Calculated properties

[LAK on r²SCAN geometries] amorphous InGaZnO₄ cooled from the melt at 270 K/ps, O atom (bonded to 3 In and 1 Zn at 2.10 to 2.28 Å), defect-free, quenched sample 2 (remark: such values missed their lab check; a learned potential made the glass): ¹⁷O QCC (C_Q) = -3.18 MHz